Computed values

Crystal	Case	Theory	Remark	Electromechanical coupling kt² [%]
w-Al0.67Sc0.33N:Lu with Lu at 16.7% of cation sites	stress-free, one quasi-random Al24Sc16Lu8N48 cell	r²SCAN+rVV10	this method missed its lab check	31.8
wurtzite AlN with Yb on 8.33% of the cation sites	stress-free, one quasi-random Al44Yb4N48 cell	GGA-PBEsol	the same calculation in r2SCAN+rVV10 missed its lab check	10.1
w-ZnO:Cd with Cd at 25% of cation sites	(0001) film at +1% biaxial strain, one quasi-random Zn36Cd12O48 cell	LDA	not checked against measurements; the gap is narrow, which makes responses unsure	11.6
wz-Al0.75Sc0.25N:Zn,Zr with 8.33% Zn and 8.33% Zr as percentages of all cation sites	stress-free, one quasi-random Al28Sc12Zr4Zn4N48 cell	r²SCAN	the same calculation in r2SCAN+rVV10 missed its lab check	19.0
wurtzite AlN with Gd on 16.7% of the cation sites	(0001) film at 0% biaxial strain, one quasi-random Al40Gd8N48 cell	r²SCAN+rVV10	this method missed its lab check	7.6
wurtzite ZnO with Na on 4.17% of the cation sites and Sc on 4.17% of the cation sites	stress-free, one quasi-random Zn44Na2Sc2O48 cell	r²SCAN+rVV10	not checked against measurements	11.0
wurtzite GaN with B on 4.17% of the cation sites	(0001) film at -3% biaxial strain, one quasi-random Ga46B2N48 cell	r²SCAN+rVV10	not checked against measurements	0.3
wurtzite GaN with B on 16.7% of the cation sites	(0001) film at 0% biaxial strain, one quasi-random Ga40B8N48 cell	GGA-PBEsol	not checked against measurements; functionals disagree widely	0.3
wz-GaN:Mg,Zr with 8.33% Mg and 8.33% Zr as percentages of all cation sites	(0001) film at -2% biaxial strain, one quasi-random Ga40Mg4Zr4N48 cell	LDA	not checked against measurements	2.5
w-GaN:Er with Er at 33.3% of cation sites	stress-free, one quasi-random Ga32Er16N48 cell	LDA	not checked against measurements	11.3
wz-AlN:Mg,Hf with 4.17% Mg and 4.17% Hf as percentages of all cation sites	stress-free, one quasi-random Al44Mg2Hf2N48 cell	HSE06	the same calculation in r2SCAN+rVV10 missed its lab check	9.3
wz-Al0.75Sc0.25N:Ca,Hf with 8.33% Ca and 8.33% Hf as percentages of all cation sites	stress-free, one quasi-random Al28Sc12Hf4Ca4N48 cell	r²SCAN+rVV10	this method missed its lab check	22.3